{"formula": "Mg2ZnP2", "sg": "#156", "xc": "r2SCAN", "density ρ [g/cc]": 3.19, "ΔE vs. competing phases [meV per atom]": 15, "cohesive energy of the solid [eV atom⁻¹]": 2.97}
{"formula": "AgZnGaS3", "sg": "Cm", "xc": "r2SCAN", "density ρ [g/cc]": 4.50, "ΔE vs. competing phases [meV per atom]": 22, "cohesive energy of the solid [eV atom⁻¹]": 3.40}
{"formula": "BaSr2Y2Cu2PtO10", "sg": "Cm", "xc": "r2SCAN+U", "density ρ [g/cc]": 6.51, "ΔE vs. competing phases [meV per atom]": 14}
{"formula": "Cs2LiVO4", "sg": "#36", "xc": "r2SCAN+rVV10", "density ρ [g/cc]": 4.38, "ΔE vs. competing phases [meV per atom]": -27, "cohesive energy of the solid [eV atom⁻¹]": 4.93}